DFT results

With PET-OMat-S (machine-learned potential), we obtain for Ni$_{5}$Ge in Cmmm, #65 a heat of formation of -0.2 eV/atom. Calculations on HfTi$_{3}$Mo$_{2}$Ge$_{4}$ in Amm2, #38 with PBEsol yield a D(E) averaged from about 0.2 eV below to about 0.2 eV above E$_{F}$ of 0.367 states/eV per atom. Calculations on W3TaB4 in Amm2 (+3% biaxial strain in the (100) plane) with PET-MAD-S 1.6 (machine-learned potential) yield an elastic strain energy of 27.95 meV per atom and an average in-plane stress (tensile positive) of 13.79 GPa. Calculations on FeAg$_{8}$ in I4/mmm, #139 with r2SCAN yield a magnetization M of 0.3 μB/atom.